| compound | space group | method | remark | enthalpy of mixing ΔH_mix from the I4/mmm end members MgZr3 and MgIn3 [meV/atom] |
|---|---|---|---|---|
| MgZr2In | Fmmm | LDA | doubtful: it includes the strain energy of another functional's geometry | -211.6 |